First-principles data

TcFe2MnO6 (R32); r2SCAN+U; mean atomic volume: 10.7 Å³/atom
TcVNaO5 (C2/c); r²SCAN; mean atomic volume: 12.7 Å³/atom
Al2Li2SeSCl4 (Cc); r2SCAN+rVV10; mean atomic volume: 22.8 Å³/atom
Mn2Cu7O8 (P-1); r²SCAN; mean atomic volume: 12.7 Å³/atom
YNaRb2Br6 (Fm-3m); r2SCAN+rVV10; mean atomic volume: 34.5 Å³/atom
FeRbBr3 (I4/mcm); r²SCAN; mean atomic volume: 29.0 Å³/atom
PtK3H5 (P4/mbm); r²SCAN; mean atomic volume: 17.2 Å³/atom
Mn3Zn2Si5N10 (Cm); r²SCAN; mean atomic volume: 10.5 Å³/atom
Li2AgAs (F-43m); r2SCAN+rVV10; mean atomic volume: 15.3 Å³/atom
Ba2Al5 (Cmcm); GGA-PBE; mean atomic volume: 28.4 Å³/atom
CdSc2Te4 (Fd-3m); r2SCAN+rVV10; mean atomic volume: 31.6 Å³/atom
FeCs4S5 (P-1); r2SCAN+rVV10; mean atomic volume: 35.5 Å³/atom